Simulation summary

* 4H-SiC:Ti (P63mc, 1.56% of C sites, [Ti] = 7.6×10²⁰ cm⁻³), periodic array of neutral dopants, site beside 4 Si (quasi-cubic), at the undoped r2SCAN lattice, site symmetry m, no spin-orbit coupling: TASK on r2SCAN geometries (remark: not checked against measurements) calculated mean energy of the lowest impurity band in the gap (above the valence band edge) 1.14 eV, calculated bottom of the lowest impurity band in the gap (above the valence band edge) 1.00 eV, calculated top of the lowest impurity band in the gap (above the valence band edge) 1.29 eV, filling of the lowest impurity band in the gap 100 %, share on Ti of the lowest impurity band in the gap 45 %, share on Ti's neighbors of the lowest impurity band in the gap 23 %